First-principles data

Task: estimate the HSE06 hybrid DFT result for self-trapped holes (a peroxide at charge +2) in amorphous In-Ga-Zn oxide (In:Ga:Zn = 4:1:1) (on atoms within a few Å of an O site at the top of the valence band, originally bonded to Zn at 1.92 Å, Zn at 1.92 Å, In at 2.04 Å, Fermi level at the conduction band minimum, against the perfect film) (remark: a learned potential made the glass; not checked against measurements, and a related check on crystals missed; a single hole may be bound too weakly; one site in one model; includes a lasting rearrangement of the glass).
Answer: E<sub>f</sub> (q = +1) 1.68 eV

Task: estimate the RPBE//rev-vdW-DF2 result for the loss of one Cl ligand from Al(N(CH<sub>3</sub>)<sub>2</sub>)Cl<sub>2</sub>* to form Al(N(CH<sub>3</sub>)<sub>2</sub>)Cl* and Cl* on Al<sub>3</sub>Ti(110) with Al termination (remark: this method puts whole depositions too far uphill).
Answer: reaction energy relative to isolated adsorbed species, without coadsorbate interactions 0.11 eV

Q: What does RPBE give for interstitial nickel in nickel silicide (NiSi) (Pnma, no. 62) (remark: the same calculation in r2SCAN missed its lab check on diffusion in compounds)?
A: The a-axis diffusion barrier is 1.87 eV, the activation energy for diffusion along a (formation + migration), stoichiometric crystal at 300 °C is 3.09 eV, the b-axis migration barrier is 1.82 eV, the Q<sub>b</sub> (formation plus migration), stoichiometric composition at 300 °C is 3.04 eV, the activation energy for migration along [001] is 1.82 eV and the E<sub>a</sub> of diffusion along [001], formation energy included, stoichiometric material at 300 °C is 3.04 eV.

Task: estimate the r²SCAN+rVV10 result for a 5-atom Cu cluster on Si(111), with one H on each top Si atom (remark: this method missed its lab check; reactions weren't searched for, so a lower one may exist).
Answer: ΔE (surface-bond-breaking vs lowest-energy intact configuration) -1.28 eV

Task: estimate the ωB97M(2)//PBE0-D3(BJ) result for the gas-phase reaction SbCl2(SMe) → SbCl2 + SMe (remark: not checked against measurements).
Answer: bond dissociation energy at 298 K (as an enthalpy) 248.5 kJ/mol

Task: estimate the ωB97M-V/SMD//B3LYP-D4 result for the attack of HF<sub>2</sub>⁻ in water that breaks the Si-Si bond (SiH<sub>2</sub>-SiH<sub>2</sub>) of cyclic SiH<sub>2</sub>(SiH<sub>2</sub>)<sub>4</sub> (an a-Si cluster model) (3 extra explicit H2O, [etchant] = 1 M, associative pathway) (remark: this method missed its lab check).
Answer: relative Gibbs energy of the pre-reactive complex (25 °C, separated reactants as zero) 28.2 kJ/mol, free energy of TS1 with respect to the isolated reactants at 25 °C (Si–F formation with 2 H transfers) 66.1 kJ/mol, ΔG(INT1, adduct) at 25 °C relative to separated reactants 52.8 kJ/mol, second-intermediate free energy referenced to the free reactants (bond broken, entering group bonded to the centre, 25 °C) 77.7 kJ/mol and free energy of the product complex with respect to the isolated reactants at 25 °C -73.1 kJ/mol

Task: estimate the HSE06 hybrid DFT result for a substitutional germanium impurity at the zinc site in ordered inverse spinel Zn<sub>2</sub>SnO<sub>4</sub> (P4<sub>1</sub>22, no. 91) (site 4a, first coordination shell 6 × O, average site–O distance 2.13 Å).
Answer: d<sub>min</sub>(Ge–O), q = +2 1.89 Å and distance of the Ge atom from the lattice site, charge +2 0.07 Å

Q: What does rev-vdW-DF2 give for H<sub>2</sub>O on Mo(110) bearing a (2×1) half layer of O at threefold sites (associative (non-dissociative) adsorption at 0.89 nm⁻²)?
A: The shortest bond from adsorbate O to surface Mo is 2.33 Å.

Task: estimate the HSE06 hybrid DFT result for a substitutional zirconium impurity at the germanium site in ordered Ge<sub>0.25</sub>Si<sub>0.75</sub> (P-4m2, no. 115) (chemically ordered alloy, elemental reservoirs (Δμ<sub>i</sub> = 0 for all species)) (remark: a hybrid suits this metal reservoir poorly; not checked against measurements).
Answer: defect formation enthalpy with the Fermi energy at midgap 2.31 eV, equilibrium charge state for a mid-gap Fermi level 0.00 e and ΔE<sub>f</sub>(q = 0) with the Fermi energy at the VBM 2.31 eV

Q: What does transition-state theory on HSE06-D3(BJ)//r²SCAN+rVV10 give for tetrakis(dimethylamido)molybdenum adsorbed on a full inhibitor layer of aniline (bound by aniline + OH* → C6H6N* + H2O; 4.5 per nm²) on a-Al<sub>2</sub>O<sub>3</sub> slab with 7.2 surface OH per nm² (1.11 nm² supercell) (remark: not checked against measurements; one patch of a glass that a learned potential made; the slab has a lower form; with estimated vibrations)?
A: The log10 of the molecular desorption rate constant in s⁻¹ at 150 °C is 11.5 and the log10 of the molecular desorption rate constant in s⁻¹ at 250 °C is 12.9.

Q: What does CCSD(T)//PBE0-D3(BJ) give for the gas-phase reaction GaCl(NMe2)2 → Ga(NMe2)2 + Cl (remark: not checked against measurements)?
A: The bond dissociation energy at 298 K (as an enthalpy) is 442.1 kJ/mol.

Task: estimate the ωB97M-V//ωB97X-D3(BJ) result for gaseous ReO2Cl (name: chlorodioxorhenium).
Answer: cation relaxation energy (E<sub>relaxed</sub> − E<sub>neutral</sub> geometry) -0.14 eV and energy change on structural relaxation of the anion after vertical electron attachment -0.25 eV

Task: estimate the r2SCAN meta-GGA result for sodium interstitial in amorphous Zr<sub>2</sub>Al<sub>2</sub>O<sub>7</sub> (charge state +1, averaged over the lowest-energy site in each cell) (remark: this method missed its lab check; a learned potential made the glass).
Answer: d<sub>NN</sub> of Na 2.12 Å

Task: estimate the r²SCAN+rVV10 result for a Ga atom (in CH3Ga; bonded to C, and to 3 Co of the surface) of reacted GaMe3 (split into CH3Ga (on Co) and 2 × CH3 (on Co)) on bare Co(0001) surface (coverage = 1.19/nm2) (remark: other products may be lower).
Answer: length of the Ga–C bond 1.95 Å, bond length between adsorbate Ga and surface Co 2.41 Å and vertical position with respect to the top non-H surface atom prior to adsorption 1.9 Å

Task: estimate the binary-encounter-Bethe (BEB) theory on Hartree-Fock orbitals with an ωB97M-V threshold result for gaseous BCl2(NMe2) (name: dichloro(dimethylamino)borane) (remark: not checked against measurements).
Answer: total electron-impact ionization cross section Q<sub>ion</sub>(10 eV) 0.0533 Å², total electron-impact ionization cross section Q<sub>ion</sub>(12 eV) 0.334 Å², total electron-impact ionization cross section Q<sub>ion</sub>(15 eV) 1.52 Å², total electron-impact ionization cross section Q<sub>ion</sub>(20 eV) 4.79 Å², total electron-impact ionization cross section Q<sub>ion</sub>(30 eV) 9.73 Å² and total electron-impact ionization cross section Q<sub>ion</sub>(50 eV) 14.0 Å²

Q: What does B2GP-PLYP-D3(BJ)//ωB97X-D3(BJ) give for the gas-phase dissociative ionization e⁻ + Cu(acac)(NCMe) → Cu(acac) + MeCN⁺ + 2 e⁻ (NCMe: acetonitrile, acac: acetylacetonato) (remark: not checked against measurements)?
A: The thermochemical onset at 0 K is 13.31 eV.